DFT results

CuAsO2 [P-1, no. 2]
functional: r²SCAN+D3(BJ)
lowest optical-branch frequency at the BZ center (negative for an imaginary mode): 68.40 cm-1

ScPdIn2 [Cmcm, no. 63]
functional: MACE-MPA-0 (machine-learned potential)
lowest optical-branch frequency at the BZ center (negative for an imaginary mode): 60.41 cm-1